Calculated properties

a shorted capacitor of wurtzite Al0.67Sc0.33N (0001) between Pt(111) electrodes, 8 cation planes thick, ordered alloy with zigzag chains of the rarer cation, fcc Pt strained to fit the film, abrupt single-domain model, with 1/3 H added for each outermost cation at its top interface, polarized away from the top interface, at the interface that the polarization points away from by r²SCAN+rVV10 (remark: not checked against measurements) → areal density of contacts from the film's N to the electrode's Pt 7.2 per nm², shortest length of contacts from the film's N to the electrode's Pt 2.10 Å, mean length of contacts from the film's N to the electrode's Pt 2.11 Å, areal density of contacts from the film's Sc to the electrode's Pt 14.5 per nm², shortest length of contacts from the film's Sc to the electrode's Pt 2.78 Å, mean length of contacts from the film's Sc to the electrode's Pt 3.34 Å